Simulation summary

At the transition-state theory on HSE06-D3(BJ)//r2SCAN+rVV10 level, the reaction MoO2Br* + H2 → MoHO2* + HBr on O-MoO2Br*-bearing amorphous HfO2 surface with 6.7 OH per nm², made by O-H* + MoO2Br2 → O-MoO2Br* + HBr (in-plane cell area 1.19 nm², pressure of the gas 10 Pa) (remark: not checked against measurements; one patch of a glass that a learned potential made) shows a log10 of the net rate per site in s⁻¹, ignoring competing reactions (150 °C) of -11.3, a log10 of the net rate per site in s⁻¹, ignoring competing reactions (250 °C) of -8.6, a log10 of the net rate per site in s⁻¹, ignoring competing reactions (350 °C) of -6.8 and a log10 of the net rate per site in s⁻¹, ignoring competing reactions (450 °C) of -5.6. At the transition-state theory on r2SCAN+rVV10 level, the reaction [C11H19O2]* + Mo(CO)6 → [C11H19O2]Mo(CO)5* + CO at a full inhibitor layer of 2,2,6,6-tetramethyl-3,5-heptanedione (enol) (bound by Hthd → C11H19O2* + ½ H2; 1.7 per nm²) on clean TiN(100) surface (in-plane cell area 1.78 nm², pressure of the gas 10 Pa) (remark: not checked against measurements; from a constrained structure, not a true saddle; its electronic state is in doubt; with estimated vibrations) shows a log10 of the net rate per site in s⁻¹, ignoring competing reactions (150 °C) of -22.1, a log10 of the net rate per site in s⁻¹, ignoring competing reactions (250 °C) of -18.3 and a log10 of the net rate per site in s⁻¹, ignoring competing reactions (350 °C) of -15.6.